First-principles data

formula	space group	system	theory	average volume per atom [Å^3/atom]
As$_4$BeMgSi$_2$	I$\bar{4}$, #82	-1% biaxial strain parallel to (001)	mBEEF	20.8